First-principles data

When a Zr(Zn) center in zinc telluride (ZnTe) is calculated with DFT-HSE06, the nearest-neighbour Zr–Te distance, charge state +2 is 2.73 Å, the Zr off-site displacement, q = +2 is 0.13 Å, the nearest-neighbour Zr–Te distance, charge state +1 is 2.78 Å, the Zr off-site displacement, q = +1 is 0.12 Å, the nearest-neighbour Zr–Zn distance, charge state 0 is 2.90 Å and the Zr off-site displacement, q = 0 is 2.42 Å.
When a Zr(Bi) center in BiSbTe3 in P2/m, no. 10 (alloy with ordered site occupancies) is calculated with DD-RSH-CAM, the nearest-neighbour Zr–Te distance, charge state +1 is 2.92 Å and the Zr off-site displacement, q = +1 is 0.23 Å.